[LDA] rock-salt GaN co-doped with 4.17 at.% Mg and 4.17 at.% Sn (cation basis), stress-free, one quasi-random Ga44Mg2Sn2N48 cell (remark: the same calculation in HSE06 missed its lab check): computed bandgap energy (counting any defect levels) = 0.50 eV
[LAK on r2SCAN geometries] low-density amorphous InGaZnO₄ (4.75 g/cm³), O atom (neighbours In at 2.05 Å (which has 3 O), In at 2.06 Å (5 O), In at 2.09 Å (4 O); 4.13 Å from the defect) at an O vacancy (charge +1; the missing O was bonded to 2 In and 1 Zn; nearest metals In at 2.1 Å, Zn at 2.4 Å, Zn at 2.8 Å, Zn at 3.7 Å and Ga at 4.0 Å) (remark: a learned potential made the glass; this form is never the stable one in HSE06): integrated s spin density within the atom's PAW sphere = 0.006 electrons, on-site p spin magnetisation within the PAW radius = 0.062 electrons
[PBEsol] Ta₆₀C₁₅N₂₅ with an amorphous structure, melt-quenched (remark: a learned potential made the glass): D(EF) = 0.41 states/(eV atom)
[LDA] rutile TiO₂ codoped with 2 Sc_Ti and 1 W_Ti per 16 f.u., lowest arrangement found, stress-free, space group Cm, the ideal rutile cell's axes a ≤ b, single domain at 0 K and fixed strain (remark: the same calculation in r2SCAN+rVV10 missed its lab check; the rutile cell can't hold a distortion that may lower it; functionals disagree on how polar it is; the cell is polar, so this may be a frozen ferroelectric's response; undoped rutile TiO2 comes out much too soft): b-axis large-signal dielectric constant κ for a ±1 MV/cm field swing = 145, P_ind along b (E = 1 MV/cm, stiffer sense) = 12.30 μC/cm², energy storage density at 1 MV/cm along b, in the stiffer direction = 5.40 J/cm³, b-axis polarisation at 1 MV/cm relative to zero field (softer sense) = 13.15 μC/cm², Wst (1 MV/cm, E ∥ b, softer sense) = 5.86 J/cm³